DFT results

Formula  Symmetry  System  Theory  Remark  Phonon thermal conductivity at 300 K with mean free paths limited to 20 nm by boundary scattering [W m⁻¹ K⁻¹]  Phonon thermal conductivity at 300 K with mean free paths limited to 100 nm by boundary scattering [W m⁻¹ K⁻¹]  Phonon thermal conductivity at 300 K with mean free paths limited to 1000 nm by boundary scattering [W m⁻¹ K⁻¹]
4H-CSi  P6_3mc  B atom occupying a Si lattice site (B_Si), polytype 4H, site Si_h, q = -1, N_def = 1E20 cm^-3, carrier scattering excluded, direction-averaged  HSE06 (partly with r2SCAN force constants) + T-matrix and Boltzmann transport  the same calculation in r2SCAN missed its lab check on dopants that give free carriers; the defect's scattering is probably a little low  29.4  79.9  199